DFT results

* NiAl [Pm-3m], free-standing 0.61 nm diameter [110] nanowire, 10 atoms per repeat, as Al5Ni5: r²SCAN (remark: this method missed its lab check on elements' work functions; magnetic here, unlike the bulk, perhaps spuriously) work function 4.30 eV
* 5-layer stack of MoS2 in AbA CaC AbA BaB AcA stacking, site letters run upward through the stack, cations lowercase and anions uppercase: HSE06-D3(BJ) on r²SCAN+rVV10 geometries (remark: not checked against measurements) electrostatic potential step (vacuum above minus below) -51.9 mV, out-of-plane 2D polarization (positive upward) -0.460 pC/m
* the gas-phase dissociation AlH(SMe)⁺ → Al(SMe) + H⁺: ωB97M-V//ωB97X-D3(BJ) (remark: not checked against measurements) dissociation energy at 0 K 8.31 eV
* gaseous MoO2Cl2, 10 Pa diluted in 100 Pa N2: unimolecular rate theory on PBE0-D3(BJ) (remark: the same calculation in ωB97M-V missed its lab check on main-group rates) log10 of an upper bound on the total one-step unimolecular decomposition rate in s⁻¹ (100 °C) -40.6, log10 of an upper bound on the total one-step unimolecular decomposition rate in s⁻¹ (200 °C) -28.8, log10 of an upper bound on the total one-step unimolecular decomposition rate in s⁻¹ (300 °C) -21.3, log10 of an upper bound on the total one-step unimolecular decomposition rate in s⁻¹ (400 °C) -16.1
* Ta [Im-3m], Ru on Ta's site: GGA-PBEsol (remark: this method missed its lab check) change in formation energy at a hydrostatic volume change of -1.5% -101 meV, change in formation energy at a hydrostatic volume change of +1.5% 99 meV, change in formation energy at -2% biaxial strain in the (110) plane -135 meV, change in formation energy at +2% biaxial strain in the (110) plane 117 meV, change in formation energy at -1% strain under uniaxial stress along [100] -17 meV, change in formation energy at +1% strain under uniaxial stress along [100] 18 meV
* Al(CH3CH(CH2)CH3)(acac) adsorbed on Al-terminated RuAl(100), acac: acetylacetonate: optB88-vdW//rev-vdW-DF2 (remark: the same calculation in rev-vdW-DF2 missed its lab check) formation energy (against Al(s), CH4(g), H2O(g) and H2(g)) 3.16 eV
* gas-phase dissociative attachment (e + SiH3(NSi2H6) → NSi2H6⁻ + SiH3): r²SCAN-D4//ωB97X-D3(BJ) (remark: not checked against measurements) thermochemical threshold energy at 0 K 1.43 eV
* N on O's site in amorphous In-Ga oxide (In:Ga = 1:2), at an O site originally bonded to Ga at 1.89 Å, Ga at 2.10 Å, In at 2.21 Å, In at 2.24 Å: r²SCAN (remark: a learned potential made the glass; not checked against measurements, and a related check on crystals missed; a single hole may be bound too weakly; one site in one model) transition level below conduction band (+1/0) 0.50 eV, transition level below conduction band (0/-1) 0.80 eV, transition level above valence band (+1/0) 1.22 eV, transition level above valence band (0/-1) 0.92 eV
* amorphous InGaZnO4 surface with 6.9 OH nm⁻², etch step *Zn + *OH + HI(g) → *Zn-I + H2O(g) (HI turning OH into H2O, with its I going to Zn), 1.16 nm² surface cell: rev-vdW-DF2//r²SCAN+rVV10 (remark: not checked against measurements; no saddle was found; one patch of a glass that a learned potential made; the barrier from the intact adsorbed state is unknown; the surface is metastable, as it has a lower form) overall barrier (largest rise from any state to a later one, desorption included) 0.07 eV
* cristobalite-like GeSe2 [I-42d], Si on Se's site: r²SCAN+rVV10 with HSE06 band edges (remark: a charge may not be stable) transition level above valence band (-1/-2) 1.47 eV, transition level below conduction band (-1/-2) 0.91 eV
* diplatinum silicide [I4/mmm, tetragonal], anti-site disordering, degree of long-range order η = 0.75, 1 for perfect order, 0 for a random alloy: GGA-PBEsol (remark: even the perfect host changes shape in PBEsol, so it may not keep this structure; the lattice partly rebuilt itself on relaxing; a cell changed shape, which a film might not allow) density of states at the Fermi level 0.36 states/(eV atom), energy above the perfect crystal 0.197 eV/atom
* gas-phase ion-pair process e⁻ + SnH3(CF3) → SnH3⁺ + CF3⁻ + e⁻: PBE0-D3(BJ)//ωB97X-D3(BJ) (remark: not checked against measurements) thermochemical threshold energy at 0 K 8.82 eV